DFT results

With r2SCAN meta-GGA, we obtain for the AlCo2Mn2 (001) surface (space group I4/mmm) a work function of 3.63 eV.
Calculations on the RuSrSi2 (061) surface (space group Cmcm) with r2SCAN meta-GGA yield a work function of 3.66 eV.